Calculations on rutile ruthenium(IV) oxide with r2SCAN+rVV10 yield a density of states within about 0.4 eV of the Fermi level of 0.605 states/eV per atom.
With TM, we obtain for a neutral Cu-on-Ru antisite in RuCu3Al4 (space group P4/mmm) (32-atom cell) a density of states within about 0.4 eV of the Fermi level of 0.293 states/eV per atom.